DFT results

Task: estimate the r2SCAN+rVV10 result for CsKHgGeTe4 (C2/c, No. 15).
Answer: average volume per atom 39 Å3/atom